DFT results

Within r2SCAN+rVV10, TiP2 [Pnma] is found to have a volume per atom of 14.1 Å3/atom.
double perovskite lanthanum magnesium titanate (gap: HSE06, wavelength: 589, thickness: 500) was studied in r2SCAN+U, where its computed Kane energy at the minimum direct band gap equals 0.08 eV.
strontium cobaltate [#12] (u: 8.1, double counting: fixed, kelvin: 600) was studied in r2SCAN+DMFT at 600 K with U = 8.1 eV and a fixed double counting, where its minimum of the magnetic-ion character at the VBM and at the CBM (DMFT, 0 if gapless or if the gap is set by a wide band) equals 0.00 %.
Within r2SCAN meta-GGA, CaCd₄O₅ [#187] is found to have a net spin moment of 0.00 μ_B/atom.